Computed values

With DD-PBE0 on HSE06 geometries, we obtain for La on Zr's site next to N on O's site in monoclinic ZrO2 (P21/c) (charge +1, spin 1/2, on the O site with 3 Zr at a mean 2.09 Å, about C1 symmetry) a summed spin population Σρ(La) of 0.00 electrons, a summed spin population Σρ(N) of 0.76 electrons, a summed spin population Σρ(O) of 0.23 electrons and a summed spin population Σρ(Zr) of 0.01 electrons.

Calculations on La on Zr's site next to a vacancy of O in ZrSiO4 (I41/amd) (charge +2, spin 1/2, about C1 symmetry) with DD-PBE0 on HSE06 geometries (remark: the defect's images may have set the spin's place) yield a summed spin population Σρ(La) of 0.00 electrons, a summed spin population Σρ(O) of 1.03 electrons, a summed spin population Σρ(Si) of -0.01 electrons and a summed spin population Σρ(Zr) of -0.02 electrons.